Computed values

[WC] LuSH in P4/nmm, neutral S vacancy, 24-atom cell (remark: doubtful): total spin moment per cell = 0.222 μ_B, largest local spin magnetic moment μ_spin = 0.035 μ_B